Sr2MgPt4Zn3 [P-4m2] by r²SCAN -> avg. Bader vol. (Sr) 18.0 Å^3, avg. Bader vol. (Mg) 6.3 Å^3, avg. Bader vol. (Pt) 27.8 Å^3, avg. Bader vol. (Zn) 14.7 Å^3
PbFe2O(BO3)2 [R32] by r2SCAN+U -> volume per atom 15.4 Å³/atom